At the GGA-PBEsol level, a Pb5SnS6(010) slab [C2/m, monoclinic] (t_film = 6.2 Å) shows a surface energy σ of 0.6 J m⁻².
According to GGA-PBEsol, a Cs3VO2S2(100) slab [Imm2, orthorhombic] (t_film = 16.3 Å) (remark: doubtful: the cells may differ in a second way, such as a distortion that only some of them made, so their differences needn't come from the stated change) has a surface energy σ of 0.1 J m⁻².
According to GGA-PBEsol, a Hf6C5O(010) slab [C2/m, monoclinic] (t_film = 9.8 Å) has a surface energy σ of 4.4 J m⁻².
According to GGA-PBEsol, an Y2NBi(100) slab [P4/nmm, tetragonal] (t_film = 11.3 Å) has a surface energy σ of 1.1 J m⁻².
According to rev-vdW-DF2, the (100) surface of SrScHfPt2 [I-4m2] (9.1 Å film) (remark: doubtful: it includes the strain energy of another functional's geometry) has a surface energy σ of 1.5 J m⁻².
According to r²SCAN+SOC, the (11-20) surface of CsLiTlBi [R3m] (9.8 Å film) (remark: doubtful: it includes the strain energy of another functional's geometry) has a surface energy σ of 0.3 J m⁻².
At the HSE06 level, a HfPd5Cu2(100) slab [I4/mmm, tetragonal] (t_film = 8.0 Å) (remark: doubtful: it includes the strain energy of another functional's geometry) shows a surface energy σ of 1.7 J m⁻².
According to r²SCAN+D4, a MgZn2S3(100) slab [I-4m2, tetragonal] (t_film = 7.7 Å) (remark: doubtful: it includes the strain energy of another functional's geometry) has a surface energy σ of 0.7 J m⁻².
At the GGA-PBEsol level, the (100) surface of Mg5HfAu6 [C2/m] (7.0 Å film) shows a surface energy σ of 1.0 J m⁻².
According to HSE06, the (100) surface of EuAu2Ge2 [I4/mmm] (8.8 Å film) (remark: doubtful: it includes the strain energy of another functional's geometry) has a surface energy σ of 0.8 J m⁻².
At the HISS level, a EuIrSn2(001) slab [Cmcm, orthorhombic] (t_film = 15.0 Å) (remark: doubtful: it includes the strain energy of another functional's geometry) shows a surface energy σ of 1.0 J m⁻².
At the HSE06 level, a KLi2AcBi2(11-20) slab [P-3m1, trigonal] (t_film = 4.9 Å) shows a surface energy σ of 0.5 J m⁻².
At the GGA-PBEsol level, a RbZnP(11-20) slab [P6_3/mmc, hexagonal] (t_film = 8.1 Å) shows a surface energy σ of 0.5 J m⁻².
At the vdW-DF3-opt2 level, the (100) surface of In2AlPSb2 [I-4m2] (8.8 Å film) (remark: doubtful: it includes the strain energy of another functional's geometry) shows a surface energy σ of 0.6 J m⁻².
According to r²SCAN, the (11-20) surface of Hf2Ti2C3N [R-3m] (7.9 Å film) has a surface energy σ of 3.4 J m⁻².
According to GGA-PBEsol, a TaPt2Ni(100) slab [Pmmn, orthorhombic] (t_film = 6.6 Å) has a surface energy σ of 2.3 J m⁻².